Task: estimate the r2SCAN+rVV10 result for the reaction Si-O + HF → Si-F + H-O of one molecule with one Si-O bond in normal-density SiO₂ continuous random network generated by bond switching (at one 1.61 Å bond picked as typical, with the attacked Si bonded to 4 O, and the leaving O to 2 Si at an angle of 141° to the bond) (remark: the glass is a bond-switching model; the highest of 2 saddles).
Answer: zero-point correction to the transition-state energy (relative to the free gas and the empty glass) 0.02 eV

Task: estimate the binary-encounter-Bethe (BEB) theory on Hartree-Fock orbitals with an ωB97M-V threshold result for gaseous Mo(NtBu)F (name: (tert-butylimido)fluoromolybdenum) (remark: not checked against measurements; Hartree-Fock's electronic state may differ from DFT's).
Answer: peak total electron-impact ionization cross section 17.2 Å² and electron energy at the peak of the ionization cross section 82 eV

Task: estimate the HSE06 result for N2 substituting for Se in freestanding monolayer 2H-WSe2 (remark: the same atoms are lower as another defect; a lower bound, as the guest's own compounds aren't counted; not checked against measurements).
Answer: formation energy when neutral (W-rich, with N from N2 gas) 2.62 eV and formation energy when neutral (Se-rich, with N from N2 gas) 3.59 eV

Task: estimate the HSE06 on r2SCAN geometries result for an O atom (bonded to 1 In, 1 Ga and 1 Zn; 3.39 Å from the defect) at an O vacancy (charge 0; the missing O was bonded to 2 In and 2 Zn; nearest metals In at 1.7 Å, Zn at 1.9 Å, In at 2.1 Å, Zn at 2.1 Å and Ga at 3.4 Å) in amorphous InGaZnO4 of low density (5.24 g/cm³) (remark: such values missed their lab check; a learned potential made the glass; the sign means little, as η is near 1).
Answer: quadrupole coupling C_Q of ¹⁷O 3.33 MHz

Q: What does optB88-vdW//rev-vdW-DF2 give for C5H6(a) → C5H5(a) + H(a) on TiN(100) (N/Ti-terminated) (remark: the same calculation in rev-vdW-DF2 missed its lab check)?
A: The activation barrier from the adsorbed reactant is 0.67 eV and the energy of the transition state relative to the gas-phase reactant is -0.13 eV.

Task: estimate the HSE06 (partly with r2SCAN force constants) + T-matrix and Boltzmann transport result for As incorporated on the Al sublattice in α-Al₂O₃ (R3̄c) (charge -2, As relaxed off the site, no free-carrier scattering, 1e20 defects/cm³) (remark: the same calculation in r2SCAN missed its lab check on dopants that give free carriers; the defect's scattering is probably a little low).
Answer: mean phonon-defect scattering rate (2 THz) 3.2 ns⁻¹, mean phonon-defect scattering rate (3 THz) 24 ns⁻¹, mean phonon-defect scattering rate (4 THz) 150 ns⁻¹, mean phonon-defect scattering rate (6 THz) 360 ns⁻¹, mean phonon-defect scattering rate (8 THz) 230 ns⁻¹ and mean phonon-defect scattering rate (12 THz) 260 ns⁻¹

Q: What does LDA on r2SCAN+rVV10 geometries give for a freestanding (101)-oriented Hf₀.₅Zr₀.₅O₂ thin film 8 cation layers thick, cut from the ferroelectric orthorhombic Pca2_1 phase (polar axis c, Hf and Zr in alternate planes, in-plane lattice relaxed, with areas as cut, bare, faces named by its polarization as cut) (remark: not checked against measurements)?
A: The energy of the crystal that it was cut from relative to the bulk monoclinic (P21/c) phase is 43.3 meV per cation.

Q: What does RPBE-D3//r2SCAN+rVV10 give for hydroxylated monoclinic ZrO₂(1̄11) (4.5 bridging OH per nm²) with adsorbed CH₃F (coverage 0.75 per nm², intact) (remark: not checked against measurements)?
A: The adsorption energy (negative if bound) is -0.43 eV.

Q: What does B2GP-PLYP-D3(BJ)//ωB97X-D3(BJ) give for the gas-phase dissociation WOBr4 → WOBr3 + Br (remark: not checked against measurements)?
A: The bond dissociation energy at 0 K is 2.32 eV.

Q: What does PBEsol give for the Si adatom on Si-terminated A15 Mo3Si(210) (ideal cut, lowest-energy termination) (remark: not checked against measurements; this ideal face wouldn't be stable in equilibrium)?
A: The effective formation energy (against the bulk, stoichiometric crystal at 300 °C) is -1.25 eV.

Q: What does ωB97X-D3(BJ) give for the transition state for TiCl₄ + C₆H₅OH → Ti(OC₆H₅)Cl₃ + HCl in the gas phase (singlet path; second reactant: a molecular model of a phenolic hydroxyl; surface modeled: an oxidised carbon mask, or a resist)?
A: The magnitude of the imaginary frequency is 887 cm-1 and the total Hirshfeld charge on the first reactant's atoms is -0.08 e.

Task: estimate the r2SCAN+rVV10 result for tricarbonyl(trimethylenemethane)ruthenium adsorbed on a full inhibitor layer of aniline (bound by aniline → C6H6N* + ½ H2; 5.4 per nm²) on bare Cu(111) (1.48 nm² cell) (remark: not checked against measurements).
Answer: molecular adsorption energy (negative if bound) -0.37 eV

Q: What does r2SCAN with semicore states give for an In atom (bonded to 4 O at 2.07 to 2.16 Å) in amorphous In-Ga-Zn-O (In:Ga:Zn = 1:4:1) (defect-free, quenched sample 2) (remark: such values missed their lab check, which had only other elements; a learned potential made the glass)?
A: The quadrupole coupling C_Q of ¹¹⁵In is 222 MHz.

Q: What does r2SCAN give for a Si-on-N antisite complexed with an interstitial H atom in beta-Si₃N₄ (in its lowest form at each charge) (remark: the pair may not be bound; not checked against measurements)?
A: The lowest principal value of the elastic dipole (positive if it expands the crystal) (charge +2, Fermi level at the valence band top) is 7.3 eV, the middle principal value of the elastic dipole (positive if it expands the crystal) (charge +2, Fermi level at the valence band top) is 38.7 eV and the highest principal value of the elastic dipole (positive if it expands the crystal) (charge +2, Fermi level at the valence band top) is 38.7 eV.

Q: What does ωB97M-V/SMD//B3LYP-D4 give for Ge–Ge bond rupture on OH⁻ attack in aqueous medium (germanium represented by the cluster GeH(GeH₃)F–GeH₃) (3 further explicit waters, etchant at 1 mol/L, associative path) (remark: this method missed its lab check)?
A: The Gibbs energy of the reactant complex relative to the separated reactants (25 °C) is 22.8 kJ/mol, the Gibbs energy of the first intermediate relative to the separated reactants (adduct, 25 °C) is -3.8 kJ/mol, the Gibbs energy of the second intermediate relative to the separated reactants (with the bond broken and a new group on the center, 25 °C) is 54.3 kJ/mol, the Gibbs energy of the third transition state relative to the separated reactants (H transfer, 25 °C) is 82.2 kJ/mol and the Gibbs energy of the product complex relative to the separated reactants (25 °C) is -14.1 kJ/mol.

Task: estimate the r2SCAN+rVV10 result for the surface formed by adsorbing 7.1 I per nm² on clean NiSi(010) (Miller indices in the Pnma cell whose shortest axis is b) (1.13 nm² cell) (remark: a rebuilt layer, which a real surface needn't reach; the starting surface has a lower form).
Answer: mean Bader charge before the modification (surface Ni bonded to 1 I of the added atoms) -0.41 e, mean Bader charge after the modification (surface Ni bonded to 1 I of the added atoms) -0.32 e, mean length of the intact back bonds to Si before the modification (surface Ni bonded to 1 I of the added atoms) 2.285 Å and mean length of the intact back bonds to Si after the modification (surface Ni bonded to 1 I of the added atoms) 2.294 Å

Q: What does ωB97M-V//ωB97X-D3(BJ) give for the formation of the Rh(PF₃)⁺/H⁻ ion pair in electron collisions with free RhH(PF₃) molecules (remark: not checked against measurements; unsure, as CCSD(T) disagrees)?
A: The thermochemical threshold energy at 0 K is 9.62 eV.

Task: estimate the r2SCAN ΔSCF on r2SCAN+rVV10 geometries result for a Cl atom (bonded to W, and to Ru of the surface; one of 2 alike) of intact adsorbed WCl5 on bare Ru(0001) (coverage 0.99 per nm²) (remark: its lab check passed, but had no case like this; at best metastable, as a reacted form is lower).
Answer: core-level Cl 2p3/2 binding energy (from the Fermi level, calibrated to one measured line) 198.85 eV

Q: What does r2SCAN+rVV10//rev-vdW-DF2 give for atomic H adsorbed on Al/Ir-terminated IrAl(110) (remark: the same calculation in rev-vdW-DF2 missed its lab check)?
A: The formation energy (against H2(g)) is -0.73 eV.

Task: estimate the r2SCAN-D4//ωB97X-D3(BJ) result for the gas-phase reaction Mo(MeCp)(CO)2(NO) + C6H5OH → Mo(OC6H5)(CO)2(NO) + MeCpH (second reactant: a molecular model of a phenolic hydroxyl; surface modeled: an oxidised carbon mask, or a resist; MeCpH: 1-methylcyclopentadiene) (remark: not checked against measurements; the saddle lies below the separated products).
Answer: activation enthalpy at 298 K (from separated reactants, singlet path) 92.3 kJ/mol

Q: What does HSE06 on r2SCAN geometries give for an In atom (neighbours O at 2.10, 2.11, 2.13, 2.15, 2.26 and 2.29 Å; nearest metal Zn at 2.81 Å; 4.74 Å from the defect) at an O vacancy (charge +1; the missing O was bonded to 1 In, 1 Ga and 2 Zn; nearest metals Zn at 1.9 Å, Zn at 1.9 Å, Ga at 2.0 Å, In at 2.4 Å and In at 3.3 Å) in amorphous In-Ga-Zn-O (In:Ga:Zn = 2:3:1) (remark: a learned potential made the glass; the structure isn't a minimum in HSE06; this form is never the stable one in HSE06)?
A: The net s spin on the atom (in its PAW sphere) is 0.002 electrons, the net p spin on the atom (in its PAW sphere) is 0.001 electrons and the net d spin on the atom (in its PAW sphere) is 0.001 electrons.

Q: What does ωB97M-V//ωB97X-D3(BJ) give for the gas-phase dissociation GeMe⁺ → Ge⁺ + CH3 (remark: not checked against measurements)?
A: The dissociation energy at 0 K is 3.37 eV.

Q: What does HSE06 give for Al incorporated on the Hf sublattice complexed with an interstitial H atom in HfO₂ (Pca2₁) (in its lowest form at each charge) (remark: not checked against measurements)?
A: The transition level above the valence band top at a hydrostatic volume change of -1.5% (0/-2) is 4.494 eV, the transition level above the valence band top at a hydrostatic volume change of +1.5% (0/-2) is 4.445 eV, the transition level above the valence band top at -2% biaxial strain in the (001) plane (0/-2) is 4.421 eV, the transition level above the valence band top at +2% biaxial strain in the (001) plane (0/-2) is 4.438 eV, the transition level above the valence band top at -1% strain under uniaxial stress along [100] (0/-2) is 4.435 eV and the transition level above the valence band top at +1% strain under uniaxial stress along [100] (0/-2) is 4.497 eV.

Task: estimate the r2SCAN result for a Ga atom (bonded to 4 O; 3.88 Å from the defect) at an O vacancy (charge 0; the missing O was bonded to 3 Ga; nearest metals Ga at 1.3 Å, Ga at 1.7 Å, Ga at 2.4 Å, Ga at 3.3 Å and Ga at 3.7 Å) in amorphous form of Ga₂O₃ (remark: not checked against measurements; a learned potential made the glass; with the core hole its sign may differ).
Answer: initial-state Ga 1s binding-energy shift (relative to its element's mean in the defect-free film) -0.29 eV and initial-state Ga 1s binding-energy shift (relative to the same atom without the defect) -0.47 eV

Task: estimate the r2SCAN + SOC result for SrPd₅ (P6/mmm) (r2SCAN structure).
Answer: ballistic conductance per area (across the (0001) plane) 0.827 ×10¹⁵ S/m², ballistic conductance per area (across the (10-10) plane) 0.568 ×10¹⁵ S/m², ballistic conductance per area (across the (11-20) plane) 0.576 ×10¹⁵ S/m² and ballistic conductance per area (across the (10-11) plane) 0.793 ×10¹⁵ S/m²

Q: What does HSE06 (partly with r2SCAN force constants) + T-matrix and Boltzmann transport give for N on O's site in rutile GeO2 (P42/mnm) (charge -1, no free-carrier scattering, 1e20 defects/cm³, averaged over directions) (remark: the same calculation in r2SCAN missed its lab check on dopants that give free carriers)?
A: The lattice thermal conductivity at 300 K (with only the defect's mass change) is 52.4 W/(m K).

Task: estimate the r2SCAN+rVV10 result for adsorbed WF₆ on bare W(110) (coverage 0.88 per nm², reacted: split into WF5 (on W) and F (on W), 1 W-F bond opened) (remark: this method missed its lab check; other products may be lower).
Answer: reactive adsorption energy from the gas (negative if exothermic) -3.69 eV

Task: estimate the rev-vdW-DF2//PBE0-D3(BJ) result for the gas-phase reaction AlH2(Me-amd) → AlH(Me-amd) + H (Me-amd: N,N'-dimethylacetamidinate) (remark: not checked against measurements).
Answer: reaction enthalpy at 298 K 354.4 kJ/mol

Q: What does r2SCAN give for V_Sn-mediated W_Sn diffusion in rutile SnO₂ (path: the lowest for long-range travel along one line, charge -2) (remark: not checked against measurements)?
A: The migration barrier at a hydrostatic volume change of -1.5% is 4.005 eV, the migration barrier at a hydrostatic volume change of +1.5% is 3.953 eV, the migration barrier at -2% biaxial strain in the (001) plane is 4.008 eV, the migration barrier at +2% biaxial strain in the (001) plane is 3.770 eV, the migration barrier at -1% strain under uniaxial stress along [100] in the most favourable orientation is 3.890 eV and the migration barrier at +1% strain under uniaxial stress along [100] in the most favourable orientation is 3.871 eV.

Q: What does LC-ωPBE-D3(BJ)/SMD//B3LYP-D4 give for the Si–Si bond-breaking reaction in H2O solution between the HF₂⁻ anion and a corner Si(OH)-Si unit of the H-saturated Si10 cage representing a silicon (111) facet (3 further explicit waters, etchant at 1 mol/L, associative path) (remark: this method missed its lab check; no saddle was found, so a constrained structure stands in for it)?
A: The Gibbs energy of the second transition state relative to the separated reactants (Si-Si breaks and H transfer, 25 °C) is 92.0 kJ/mol.

Q: What does r2SCAN + Boltzmann transport with a constant mean free path give for Li2PdSb (F-43m) (r2SCAN structure) (remark: this method missed its lab check)?
A: The ordinary weak-field Hall coefficient at 295 K (negative if electron-like) is 2.55 ×10⁻¹⁰ m³/C.

Q: What does one-shot HSE06 on r2SCAN+rVV10 orbitals and geometries give for a free-standing HfO₂ slab (parent phase: tetragonal P42/nmc, orientation: (101), cation layers: 6) (indexed on a 3.6 × 3.6 × 5.2 Å cell, bare, doped with 1 Ta for Hf and 1 N for O per 45 Å² cell, dopants in the outermost cation layer) (remark: not checked against measurements; the doped film is only metastable; the k-mesh can miss a band edge)?
A: The ionisation energy (face near the dopants) is 7.41 eV, the ionisation energy (far face) is 7.34 eV, the electron affinity (face near the dopants) is 2.30 eV, the electron affinity (far face) is 2.23 eV and the calculated band gap (counting any surface states) is 5.11 eV.